Simulation summary

r²SCAN run on CaAg2 (C2/m, No. 12) finished: unit cell dimension a = 9.386 angstrom, unit-cell parameter b = 7.233 angstrom, unit-cell edge length c = 4.688 angstrom, ρ_calc = 6.155 g/cm^3, average nearest-neighbour interatomic distance = 2.902 angstrom, average distance between Ca and its 16 nearest neighbours = 3.444 angstrom
HSE06 run on ZrSiGe2O8 (Immm, No. 71), at a pressure of 5 GPa (remark: without LO-TO splitting) finished: maximum zone-center phonon frequency (no LO-TO splitting) = 926 1/cm
HISS run on Ta3In (P4/mmm, No. 123) (remark: without LO-TO splitting) finished: maximum zone-center phonon frequency (no LO-TO splitting) = 193 1/cm
PBEsol run on Cs3RbAu2As2 (Pm) (remark: doubtful) finished: static dielectric constant ε_0 = 13.7
HSE06 run on Fe8Co3Ni (C2/m, No. 12) finished: calculated E_gap = 0.00 eV
LDA run on HfTiSe6 (Pm), on the lattice of HfTiS6 finished: near-Fermi-level density of states (DOS, window half-width ≈ 0.2 eV) = 0.188 states/eV per atom
HSE06 run on CuSi (Immm) finished: mean atomic volume = 14.1 Å³ per atom
r2SCAN+D3(BJ) run on SrAgAsO4 (Cmcm, No. 63) finished: mean atomic volume = 15.0 Å³ per atom